{"formula": "LiSrCaZnPN4", "sg": "P2_1", "xc": "DFT (r2SCAN)", "ΔEf [eV/atom]": -0.89}
{"formula": "InAsO4", "sg": "P21/c", "xc": "r2SCAN+rVV10", "conduction-band effective mass [mₑ]": 0.30}
{"formula": "LiSrAs", "sg": "P6_3/mmc", "xc": "r2SCAN+rVV10", "maximum eigenvalue of the hole effective-mass tensor [mₑ]": 0.59, "energy separation between the highest and second-highest valence bands at the VBM k-point [eV]": 0.01, "smallest separation ΔE_min to the next band for near-edge hole states [eV]": 0.00, "depth of the highest opposite-spin valence state below the valence band maximum [eV]": 0.00}
{"formula": "NbSbO5", "sg": "Cc", "xc": "DFT (r2SCAN)", "mass per unit volume [g cm⁻³]": 5.93, "energy relative to the most stable decomposition products [meV per atom]": 8, "cohesive energy per atom [eV/atom]": 5.48}
{"formula": "SbO2F", "sg": "P21/c", "xc": "r2SCAN+rVV10", "volume [Å^3/atom]": 12.1}
{"formula": "ordered CuIn0.75Ga1.25(201) surface", "sg": "P4/mbm", "xc": "DFT (PBEsol)", "remark": "perhaps lowered by a distortion", "surface energy [J m⁻²]": 0.49}
{"formula": "Hf2TaGaC2", "sg": "P-3m1", "xc": "DFT (r2SCAN)", "net magnetic moment μ [μB per atom]": 0.00}
{"formula": "Zr5CSb3", "sg": "P6_3/mcm", "xc": "DFT (r2SCAN)", "volume [Å^3/atom]": 20.0}
{"formula": "Na2W2O7", "sg": "P2_1/c", "experiment": "Na2W2O7 (Cmce): formation enthalpy -2.262 eV/atom", "xc": "DFT (r2SCAN)", "ΔEf [eV/atom]": -2.30}
{"formula": "CsC6", "sg": "R-3m", "xc": "r2SCAN+rVV10", "theoretical bandgap [eV]": 0.00}
{"formula": "tetradymite Bi2Te2S", "xc": "rev-vdW-DF2", "net magnetic moment μ [μB per atom]": 0.00}
{"formula": "chalcopyrite MgGeP2(110) surface", "xc": "DFT (r2SCAN)", "E_vac − E_VBM [eV]": 5.67}
{"formula": "ScPtGa", "sg": "Pnma", "xc": "DFT (r2SCAN)", "K0 [GPa]": 135}
{"formula": "Sr2CaO3", "sg": "C2/m", "xc": "r2SCAN+rVV10", "K0 [GPa]": 103}
{"formula": "Sr3MgGe5O14(10-10) surface", "sg": "P321", "xc": "DFT (r2SCAN)", "E_vac − E_VBM [eV]": 6.46}
{"formula": "Cd2Sb2O7", "sg": "Fd-3m", "case": "(331) surface", "xc": "DFT (r2SCAN)", "remark": "may be polar", "surface energy [J m⁻²]": 1.69}